{"compound": "polar orthorhombic ZrO2 (space group 29) with cation-site Sc at 6.25% and compensating O vacancies on 1.56% of the O sublattice", "system": "clamped to the polar phase's (111) plane at +1% biaxial strain, in its own lowest orientation, one quasi-random Zr30Sc2O63 cell", "method": "LDA", "remark": "not checked against measurements", "min(a_pc, b_pc, c_pc) [Å]": 5.029, "median of the three pseudocubic lattice parameters [Å]": 5.064, "longest pseudocubic lattice parameter [Å]": 5.220}